Calculated properties

TiNbC (space group P3m1) by r2SCAN meta-GGA → calculated energy band gap 0.00 eV
In<sub>2</sub>BaTe<sub>2</sub>Se<sub>2</sub> (space group Pnma) by HSE06 hybrid DFT → calculated energy band gap 0.34 eV